First-principles data

SiOCH model surface of methylated a-SiO$_{2}$ (2.8 Si-CH$_{3}$/nm², 1.4 OH/nm²), reaction Ru(tmm)(CO)3 → Ru(tmm)(CO)2* + CO (Ru(tmm)(CO)3 = tricarbonyl(trimethylenemethane)ruthenium) at a full inhibitor layer of bis(dimethylamino)dimethylsilane (bound by SiMe2(NMe2)2 + H* → SiC4H12N* + C2H7N; 0.7 per nm²), surface cell area 1.45 nm², p = 10 Pa / transition-state theory on optB88-vdW//r2SCAN+rVV10 (remark: not checked against measurements; from a constrained structure, not a true saddle; one patch of a glass that a learned potential made; the constraint may raise the top; the slab may have a lower form; with estimated vibrations) / lg(k/s⁻¹) for the reaction starting from the adsorbed state, 250 °C -11.9